Calculated properties

Formula	Space group	Case	Theory	Result
tetragonal La4In2O	I4/mmm, No. 139	-	hybrid DFT (HSE06)	DOS within ~0.4 eV of E_F 0.576 states/eV per atom
trigonal NbW3Se6Te2	P3m1, No. 156	neutral antisite W on the Te sublattice (site 2 of 2), supercell of 36 atoms	DFT (r2SCAN)	DOS within ~0.4 eV of E_F 0.300 states/eV per atom
TiFeSi	Pnma	-	BEEF-vdW	DOS within ~0.4 eV of E_F 0.551 states/eV per atom
orthorhombic Ba2Au3Si	Pmm2, No. 25	neutral O in an interstitial position, supercell of 24 atoms	DFT (r2SCAN)	DOS within ~0.4 eV of E_F 0.385 states/eV per atom
rhombohedral Ca2Rh3Al	R-3m, No. 166	neutral Al vacancy, supercell of 24 atoms	hybrid DFT (HSE06)	DOS within ~0.4 eV of E_F 0.389 states/eV per atom
tetragonal Sr8Pd5Au	I-4, No. 82	-	hybrid DFT (HSE06)	DOS within ~0.4 eV of E_F 0.418 states/eV per atom
cubic Au2Si	Fm-3m, No. 225	substitutional As impurity at the Si site, on 1 of 16 sublattice sites	DFT (r2SCAN)	DOS within ~0.4 eV of E_F 0.359 states/eV per atom
beta-NiMn	-	substitutional W impurity at the Mn site, on 1 of 16 sublattice sites	DFT (r2SCAN)	DOS within ~0.4 eV of E_F 0.585 states/eV per atom; degree of spin polarisation around E_F -47.96 %; total spin moment m_s of the cell 72.61 Bohr magnetons; highest spin moment of any atom 3.882 Bohr magnetons
Ru2Cl5I	Amm2	neutral Xe interstitial, 32-atom cell	rVV10	DOS within ~0.4 eV of E_F 0.679 states/eV per atom
monoclinic Ga2Al6P6BiSb	Cm, No. 8	-	DFT-PBEsol	DOS within ~0.4 eV of E_F 0.133 states/eV per atom; GaAl3P3Sb–GaAl3P3Bi mixing energy (P3m1 endmembers as reference) 0.728 meV/atom
tetragonal Sr2Ti2AsSbOF2	I4mm, No. 107	-	DFT (r2SCAN)	DOS within ~0.4 eV of E_F 0.353 states/eV per atom
cubic Ti3Sn	Pm-3m, No. 221	substitutional vanadium impurity at the Sn site, on 1 of 8 sublattice sites	hybrid DFT (HSE06)	DOS within ~0.4 eV of E_F 0.842 states/eV per atom